Within r²SCAN, LaMo₂B₆ (#71) is found to have a shear modulus of 162 GPa, a Young's modulus of 396 GPa, a Poisson ratio of 0.22, a density of 6.80 g/cm³, a hydrostatic bulk modulus of 236 GPa and a universal anisotropy index of 0.42.

NiCu₂P (#160) was studied in r²SCAN, where its shear modulus equals 41.5 GPa, its Young's modulus equals 114 GPa, its Poisson ratio equals 0.37, its density equals 7.47 g/cm³, its hydrostatic bulk modulus equals 147 GPa and its universal anisotropy index equals 0.85.

Ba₆RhIr (#12) was studied in r2SCAN+rVV10, where its shear modulus equals 8.5 GPa, its Young's modulus equals 21.1 GPa, its Poisson ratio equals 0.24, its density equals 4.96 g/cm³, its hydrostatic bulk modulus equals 12.2 GPa and its universal anisotropy index equals 0.99.

B2 YbZn (Pm-3m) was studied in r²SCAN, where its shear modulus equals 32.6 GPa, its Young's modulus equals 80.0 GPa, its Poisson ratio equals 0.23, its density equals 8.89 g/cm³, its hydrostatic bulk modulus equals 49.1 GPa and its universal anisotropy index equals 0.79.